According to HSE06 on r2SCAN geometries, a Zn atom (bonded to 4 O; 2.86 Å from the defect) at interstitial H (charge -1; as H on metal; nearest metals Zn at 1.6 Å, Zn at 1.7 Å, Zn at 2.5 Å, Zn at 2.9 Å and Zn at 3.1 Å) in amorphous InGaZnO4 with a low mass density of 5.53 g cm⁻³ (remark: such values missed their lab check; a learned potential made the glass; usually not the lowest form at this charge; includes a lasting rearrangement of the glass) has a zinc-67 quadrupolar coupling C_Q of 20.2 MHz.